DFT results

Calculations on AlCa$_2$Ga$_3$Ni$_4$ (No. 21) with DFT (PBEsol) yield a heat of formation of -0.41 eV atom⁻¹.

Calculations on GeHfPt (No. 189) with DFT (r2SCAN) yield a heat of formation of -0.93 eV atom⁻¹.

With OFR2, we obtain for Ba4MgAgSn4 (Cm) (remark: doubtful: it includes the strain energy of another functional's geometry) a heat of formation of -0.65 eV atom⁻¹.

Calculations on SiY$_3$ (No. 62) with r2SCAN+SOC (remark: doubtful: it includes the strain energy of another functional's geometry) yield a heat of formation of -0.49 eV atom⁻¹.

Calculations on Pd$_5$Pt$_3$Si (No. 44) with DFT (r2SCAN) yield a heat of formation of -0.19 eV atom⁻¹.

With optB88-vdW, we obtain for CoFe$_4$Ni$_{11}$ (No. 123) (remark: doubtful: it includes the strain energy of another functional's geometry) a heat of formation of -0.06 eV atom⁻¹.

Calculations on WZnAl2 (I-4m2) with DFT (r2SCAN) yield a heat of formation of -0.12 eV atom⁻¹.

With DFT (r2SCAN), we obtain for a 2D slab of NbTe$_6$Zr$_2$ (No. 12) (1-layer) (remark: doubtful: it includes the strain energy of another functional's geometry) a heat of formation of -0.83 eV atom⁻¹.

Calculations on Ca3Y3P3TeS2 (Cm) with DFT (PBEsol) yield a heat of formation of -1.74 eV atom⁻¹.

With DFT-LDA, we obtain for Ge$_2$LaMn$_6$Sn$_4$ (No. 191) (remark: doubtful: it includes the strain energy of another functional's geometry) a heat of formation of -0.11 eV atom⁻¹.

Calculations on La$_5$S$_2$Se$_2$Tl (No. 8) with SOGGA yield a heat of formation of -1.72 eV atom⁻¹.

With DFT-LDA, we obtain for Mn$_2$S$_6$Ti (No. 12) (remark: doubtful: it includes the strain energy of another functional's geometry) a heat of formation of -0.84 eV atom⁻¹.